Simulation summary

formula & system & method & remark & result \\
\hline
vacuum-separated HfO$_{2}$ (010) slab containing 6 cation planes and constructed from the non-centrosymmetric orthorhombic structure (space group Pca2_1) & c-axis polarization, 2 HCl added to each side of the slab, in-plane cell area 26 Å² & HSE06 on r2SCAN+rVV10 geometries & not checked against measurements; sensitive to the arrangement of H; the k-mesh can miss a band edge & ionization energy averaged over both surfaces 8.61 eV; electron affinity χ (two-surface average) 3.41 eV; calculated band gap (counting any surface states) 5.20 eV \\
unsupported 3-cation-layer Hf$_{0.5}$Zr$_{0.5}$O$_{2}$ ($\bar{1}$11) slab cleaved from the monoclinic P21/c phase & Hf planes alternating with Zr planes, H$_{2}$O coverage: 4 per 44 Å² cell on each face & r2SCAN+rVV10 & not checked against measurements; some molecules are loosely bound and turn easily; sensitive to the arrangement of H; the k-mesh can miss a band edge & ionization energy averaged over both surfaces 5.62 eV; electron affinity χ (two-surface average) 1.10 eV; calculated band gap (counting any surface states) 4.52 eV \\
antipolar Pbca ZrO$_{2}$ (100) slab in vacuum (3 cation layers) & indices in the a, b, c = 10.1, 5.3, 5.1 Å setting, adsorbate-free & r2SCAN+rVV10 & the same calculation in HSE06 missed its lab check; it may have no barrier to the lower form; only metastable; the k-mesh can miss a band edge & ionization energy from the bulk VBM at the surface with the higher vacuum level 7.92 eV; ionization energy (IE) from the bulk VBM to the lower of the two faces' vacuum levels 7.58 eV \\